DFT results

Task: estimate the PBEsol on rescaled r²SCAN geometries result for a free-standing (11-20) slab, 0.68 nm thick, of Ru [P63/mmc, hexagonal] (5 layers of atoms, upper face decorated with ordered chlorine adatoms at an areal density of 5 nm⁻²) (remark: functionals differ widely on its moments).
Answer: maximum atomic magnetic moment 0.00 Bohr magnetons

Q: What does RPBE on rescaled r²SCAN geometries give for a free-standing (112) slab, 1.13 nm thick, of NbAs [I41md, tetragonal] (non-symmetric slab, 10 layers of atoms, niobium-terminated upper face decorated with ordered fluorine adatoms at an areal density of 3.2 nm⁻²) (remark: functionals differ widely on its moments)?
A: The maximum atomic magnetic moment is 0.41 Bohr magnetons, the minimum local magnetic moment (negative if antiparallel to the largest) is -0.02 Bohr magnetons and the net magnetic moment per 21-atom cell (sum of atomic moments) is 0.67 Bohr magnetons.